{"formula": "monoclinic ZrO2", "sg": "P21/c", "case": "C on O's site next to Ti on Zr's site, charge +1, spin 1/2, on the O site with 3 Zr at a mean 2.09 Å, about C1 symmetry, nucleus: Zr with 6 O at 2.04 to 2.28 Å and 1 C at 2.39 Å, 2.39 Å from the atom with the most spin", "xc": "PBEsol on HSE06 geometries", "remark": "hardly checked against measurements for such a metal; this charge is never the stable one; the isotropic part lacks core polarization", "axial ⁹¹Zr hyperfine coupling b (A∥ = a + 2b) [MHz]": -2.32}